First-principles data

crystal, symmetry, system, functional, result
orthorhombic Zr3BeP2, Pnma, -, r2SCAN+rVV10, net magnetization 0.00 μB per atom
tetragonal YNbSi, P4/nmm, -, DFT (PBEsol), volume per atom 20.2 A^3/atom
W2B, I4/mcm, -, "r2SCAN, for its lowest face", γ_s 3.18 J m-2; work function Φ 5.02 eV
K3Tb(PO4)2, P-3m1, -, r2SCAN meta-GGA, formation energy from the elements -2.80 eV per atom
cubic UMn, Fd-3m, (1 1 0) face, "BEEF-vdW, on RPBE's structures", H adsorption energy (BEEF-vdW) -0.58 eV; BEEF-vdW adsorption energy of CH3 0.34 eV; BEEF-vdW adsorption energy of H relative to that of CH3 -0.92 eV
trigonal ordered GaSe0.5S0.5, P-3m1, -, HSE06 hybrid DFT, calculated lowest direct bandgap 2.27 eV
rhombohedral Li3Rh2In3, R3m, -, r2SCAN meta-GGA, formation energy from the elements -0.47 eV per atom
La2Pd3Ga2, Cmcm, (010) surface, r2SCAN meta-GGA, work function 3.64 eV